Simulation summary

* otherwise H-covered Si(001)-2×1, reaction GeH3SiH3(g) → GeH3* + SiH3* (dissociative adsorption) at the two atoms of one dimer (bare Si and bare Si), 2.36 nm² cell: rev-vdW-DF2//r2SCAN+rVV10 (remark: not checked against measurements) E_ads before reaction (negative = bound) -0.56 eV, energy of reaction from isolated reactants to product -2.53 eV
* Si0.5Ge0.5(100), with OH on each dimer's Si and H on its Ge, on alternate sides of the row, etch step (*Ge)(*GeH)(*Si)Si(OH) + HCl(g) → (*GeH)(*Si)SiCl(OH) + *GeH (HCl breaking the Si-Ge back bond), at the Si that starts bonded to O at 1.66, Si at 2.36, Ge at 2.39 and Ge at 2.47 Å, whose 2.39 Å bond breaks, 1.22 nm² cell: RPBE//r2SCAN+rVV10 (remark: not checked against measurements; one random arrangement of the alloy) E_ads of the reactant (negative if bound) -0.15 eV, E(product) − E(separated reactants) 0.22 eV
* (101) surface of α-cristobalite SiO2 with 4.9 Q³ silanols per nm², reaction O-GaEt2* + H → O-GaEt(CH2CH2)* + H2 (hydrogen abstraction by a radical; following O-H* + GaEt3 → O-GaEt2* + C2H6; the grafted Ga is bonded to one O and one OH of the surface), 1.63 nm² cell: r2SCAN+rVV10 (remark: not checked against measurements; no other adsorption site was searched) E_ads before reaction (negative = bound) -0.03 eV
* hydroxylated hexagonal La2O3(0001) surface with 10.0 OH/nm², reaction O-H* + AlEt3 → O-AlEt2* + C2H6 (first ligand exchange), 1.20 nm² cell: r2SCAN+rVV10 (remark: not checked against measurements) reactant adsorption energy (negative if bound) -2.46 eV, energy change on going from the separated reactants to the separated products -3.46 eV, overall reaction energy at the best site found, separated reactants to separated products -3.55 eV, product-complex energy relative to the separated reactants (products adsorbed, not yet desorbed) -3.80 eV, energy cost of desorbing the gaseous product from the surface 0.34 eV
* (2×1)-reconstructed Ge(100) surface with each dimer atom capped by a single H, etch step (*Ge)2(*GeH)Ge(NH2) + HCl(g) → (*Ge)2GeCl(NH2) + *GeH2 (HCl breaking the Ge-Ge dimer bond), 1.28 nm² cell: HSE06-D3(BJ)//r2SCAN+rVV10 with a ωB97M-V cluster correction (remark: not checked against measurements; a proton is already shared or passed in the adsorbed state) E_ads of the reactant (negative if bound) -0.92 eV
* LiF (100), ligand transfer F* + Htfac → tfac* + HF (tfac = trifluoroacetylacetonate), which hands tfac to a top Li atom (originally bonded to 5 F), 1.18 nm² cell: HSE06-D3(BJ)//r2SCAN+rVV10 (remark: not checked against measurements) reactant adsorption energy before reaction (negative means binding) -0.78 eV, final-state energy before desorption, relative to the separated reactants 0.95 eV
* hydroxylated α-Al2O3(0001) surface with 15.3 nm⁻² of bridging OH, reaction O-H* + Ti(C5Me5)(OMe)3 → O-Ti(C5Me5)(OMe)2* + MeOH (first ligand exchange), 1.37 nm² cell: HSE06-D3(BJ)//r2SCAN+rVV10 (remark: not checked against measurements) E_ads before reaction (negative = bound) -1.20 eV, reaction energy ΔE at the best site sampled, with reactants and products at infinite separation -0.35 eV
* clean monoclinic HfO2(-111), reaction SiH3(NSi2H6) → SiH3* + NSi2H6* (dissociative adsorption), 1.31 nm² cell: HSE06-D3(BJ)//r2SCAN+rVV10 (remark: not checked against measurements) E_ads before reaction (negative = bound) -2.07 eV, energy of reaction from isolated reactants to product -2.55 eV
* amorphous Si3N4 with 4.3 F and 4.3 NH per nm², etch step (*N)2SiF2 + H(g) → (*N)SiHF2 + *N• (H• breaking the Si-N back bond, from the Si side; once the site has reacted with 1 HF), at a site with one Si that starts bonded to F at 1.58, F at 1.58, N at 1.72 and N at 1.74 Å, whose 1.74 Å bond breaks, 1.16 nm² cell: rev-vdW-DF2//r2SCAN+rVV10 (remark: not checked against measurements; one patch of a glass that a learned potential made; one site of one small amorphous model; the surface is metastable, as it has a lower form) E_ads of the reactant (negative if bound) -0.11 eV
* H-covered Ge(001)-2×1, reaction Si2H6(g) + H* → SiH3* + SiH4(g) (exchange with a surface group; the molecule's Si atom gives one of its own H atoms to the leaving group, and takes the surface's) at a surface Sn atom next to Ge, 2.56 nm² cell: r2SCAN+rVV10 (remark: not checked against measurements) reactant adsorption energy (negative if bound) -0.35 eV, energy change on going from the separated reactants to the separated products -0.46 eV, product-complex energy relative to the separated reactants (products adsorbed, not yet desorbed) -0.65 eV, energy cost of desorbing the gaseous product from the surface 0.19 eV
* fluorinated wurtzite ZnO(0001) with 5.6 bridging F per nm², etch step *ZnF + HF(g) → *ZnF-F + H (on 1 O), where F is shared with Zn and Zn (HF splitting its H-F bond), at a site with one Zn that starts bonded to O at 1.93, O at 1.93, O at 1.94 and F at 2.07 Å, 1.08 nm² cell: rev-vdW-DF2//r2SCAN+rVV10 (remark: not checked against measurements; the polar slab has an unscreened field) E_ads of the reactant (negative if bound) -0.90 eV, E(product) − E(separated reactants) -0.14 eV
* bare anatase TiO2(101), reaction Ti(OiPr)4 → Ti(OiPr)3* + OiPr* (dissociative adsorption), 1.16 nm² cell: r2SCAN+rVV10 (remark: not checked against measurements) reactant adsorption energy (negative if bound) -2.59 eV, energy of the product relative to the separated reactants -2.74 eV, E(product, best site found) − E(separated reactants) -3.11 eV